Compound & Symmetry & Theory & MAE/V [MJ/m³] & MAE [meV per magnetic atom] \\
\hline
MnFeRuSi & F-43m & r2SCAN with spin–orbit coupling & 0.89 & 0.13 \\